## CaF2-type cobalt disilicide, +2% strain along [111], no Poisson relaxation
GGA-PBE results
remark: without LO-TO splitting
highest Γ-point phonon frequency: 322 cm^-1

## Ti3VO8 (Cm, No. 8)
MACE-MPA-0 (machine-learned potential) results
remark: without LO-TO splitting
highest Γ-point phonon frequency: 807 cm^-1